Simulation summary

gaseous SiF2, 10 Pa in a N<sub>2</sub> background of 100 Pa
functional: unimolecular rate theory on ωB97M(2)//PBE0-D3(BJ)
remark: the same calculation in ωB97M-V missed its lab check on main-group rates
lg(k<sub>upper</sub> / s⁻¹) at 100 °C, one-step unimolecular decomposition, sum over channels: -79.3
lg(k<sub>upper</sub> / s⁻¹) at 200 °C, one-step unimolecular decomposition, sum over channels: -60.5
lg(k<sub>upper</sub> / s⁻¹) at 300 °C, one-step unimolecular decomposition, sum over channels: -48.2
lg(k<sub>upper</sub> / s⁻¹) at 400 °C, one-step unimolecular decomposition, sum over channels: -39.6

gaseous Mo(PhMe)2, 10 Pa in 100 Pa of N2
functional: unimolecular rate theory on PBE0-D3(BJ)
remark: the same calculation in ωB97M-V missed its lab check on main-group rates
lg(k<sub>upper</sub> / s⁻¹) at 100 °C, one-step unimolecular decomposition, sum over channels: -28.1
lg(k<sub>upper</sub> / s⁻¹) at 200 °C, one-step unimolecular decomposition, sum over channels: -17.8
lg(k<sub>upper</sub> / s⁻¹) at 300 °C, one-step unimolecular decomposition, sum over channels: -11.1
lg(k<sub>upper</sub> / s⁻¹) at 400 °C, one-step unimolecular decomposition, sum over channels: -6.5
T(k<sub>tot</sub>,upper = 0.01 s⁻¹) for one-step unimolecular decomposition: 535 °C

gaseous Al(CH3)2Br, 10 Pa in a N<sub>2</sub> background of 100 Pa
functional: unimolecular rate theory on ωB97M-V//PBE0-D3(BJ)
remark: this method missed its lab check on main-group rates
lg(k<sub>upper</sub> / s⁻¹) at 100 °C, one-step unimolecular decomposition, sum over channels: -31.5
lg(k<sub>upper</sub> / s⁻¹) at 200 °C, one-step unimolecular decomposition, sum over channels: -21.1
lg(k<sub>upper</sub> / s⁻¹) at 300 °C, one-step unimolecular decomposition, sum over channels: -14.2
lg(k<sub>upper</sub> / s⁻¹) at 400 °C, one-step unimolecular decomposition, sum over channels: -9.5
T(k<sub>tot</sub>,upper = 0.01 s⁻¹) for one-step unimolecular decomposition: 655 °C

gaseous TiCl3, 10 Pa in a N<sub>2</sub> background of 100 Pa
functional: unimolecular rate theory on PBE0-D3(BJ)
remark: the same calculation in ωB97M-V missed its lab check on main-group rates
lg(k<sub>upper</sub> / s⁻¹) at 100 °C, one-step unimolecular decomposition, sum over channels: -45.8
lg(k<sub>upper</sub> / s⁻¹) at 200 °C, one-step unimolecular decomposition, sum over channels: -33.4
lg(k<sub>upper</sub> / s⁻¹) at 300 °C, one-step unimolecular decomposition, sum over channels: -25.4
lg(k<sub>upper</sub> / s⁻¹) at 400 °C, one-step unimolecular decomposition, sum over channels: -19.9

gaseous Ru(EtCp)2, 10 Pa in a N<sub>2</sub> background of 100 Pa
functional: unimolecular rate theory on CCSD(T)//PBE0-D3(BJ)
remark: the same calculation in ωB97M-V missed its lab check on main-group rates
lg(k<sub>upper</sub> / s⁻¹) at 100 °C, one-step unimolecular decomposition, sum over channels: -27.8
lg(k<sub>upper</sub> / s⁻¹) at 200 °C, one-step unimolecular decomposition, sum over channels: -17.8
lg(k<sub>upper</sub> / s⁻¹) at 300 °C, one-step unimolecular decomposition, sum over channels: -11.2
lg(k<sub>upper</sub> / s⁻¹) at 400 °C, one-step unimolecular decomposition, sum over channels: -6.6
T(k<sub>tot</sub>,upper = 0.01 s⁻¹) for one-step unimolecular decomposition: 540 °C

gaseous CF2CCHCCF, 10 Pa in a N<sub>2</sub> background of 100 Pa
functional: unimolecular rate theory on ωB97M(2)//PBE0-D3(BJ)
remark: the same calculation in ωB97M-V missed its lab check on main-group rates; faster routes may be missing
lg(k<sub>upper</sub> / s⁻¹) at 100 °C, one-step unimolecular decomposition, sum over channels: -31.7
lg(k<sub>upper</sub> / s⁻¹) at 200 °C, one-step unimolecular decomposition, sum over channels: -21.4
lg(k<sub>upper</sub> / s⁻¹) at 300 °C, one-step unimolecular decomposition, sum over channels: -14.7
lg(k<sub>upper</sub> / s⁻¹) at 400 °C, one-step unimolecular decomposition, sum over channels: -9.9
T(k<sub>tot</sub>,upper = 0.01 s⁻¹) for one-step unimolecular decomposition: 675 °C

gaseous BF3, 10 Pa in a N<sub>2</sub> background of 100 Pa
functional: unimolecular rate theory on r2SCAN-D4//PBE0-D3(BJ)
remark: the same calculation in ωB97M-V missed its lab check on main-group rates
lg(k<sub>upper</sub> / s⁻¹) at 100 °C, one-step unimolecular decomposition, sum over channels: -82.7
lg(k<sub>upper</sub> / s⁻¹) at 200 °C, one-step unimolecular decomposition, sum over channels: -62.4
lg(k<sub>upper</sub> / s⁻¹) at 300 °C, one-step unimolecular decomposition, sum over channels: -49.3
lg(k<sub>upper</sub> / s⁻¹) at 400 °C, one-step unimolecular decomposition, sum over channels: -40.1

gaseous WCl4, 10 Pa in 100 Pa of N2
functional: unimolecular rate theory on ωB97M(2)//PBE0-D3(BJ)
remark: the same calculation in ωB97M-V missed its lab check on main-group rates
lg(k<sub>upper</sub> / s⁻¹) at 100 °C, one-step unimolecular decomposition, sum over channels: -34.6
lg(k<sub>upper</sub> / s⁻¹) at 200 °C, one-step unimolecular decomposition, sum over channels: -23.9
lg(k<sub>upper</sub> / s⁻¹) at 300 °C, one-step unimolecular decomposition, sum over channels: -17.1
lg(k<sub>upper</sub> / s⁻¹) at 400 °C, one-step unimolecular decomposition, sum over channels: -12.5